Simulation summary

According to ωB97X-D3(BJ), the gas-phase protolysis Ti(N(CH3)2)2Cl2 + HI → Ti(N(CH3)2)Cl2I + HN(CH3)2 has a ΔSr(T = 298 K, P = 1 bar) of 23.8 J/(mol K) and a ZPE contribution to the enthalpy of reaction of 15.6 kJ mol⁻¹.
According to ωB97X-D3(BJ), the gas-phase reaction Hf(MeCp)2(CH3)2 + SiH3OSiOSiH3 → Hf(Si(CH3)(OSiH3)2)(MeCp)2(CH3) (second reactant: a molecular model of a twofold Si, which is a silylene; surface modeled: silica) has a ΔSr(T = 298 K, P = 1 bar) of -189.1 J/(mol K) and a ZPE contribution to the enthalpy of reaction of 8.8 kJ mol⁻¹.
At the ωB97X-D3(BJ) level, the gas-phase protolysis Si(CH3)4 + CH3CH2OH → Si(CH3)3(OCH2CH3) + CH4 shows a ΔSr(T = 298 K, P = 1 bar) of -7.6 J/(mol K) and a ZPE contribution to the enthalpy of reaction of -2.7 kJ mol⁻¹.
According to ωB97X-D3(BJ), the gas-phase ligand exchange Rh(hfac)(CO)2 + AlH(CH3)2 → RhH(CO)2 + Al(hfac)(CH3)2 (hfac: hexafluoroacetylacetonate) has a ΔSr(T = 298 K, P = 1 bar) of 13.1 J/(mol K) and a ZPE contribution to the enthalpy of reaction of 0.9 kJ mol⁻¹.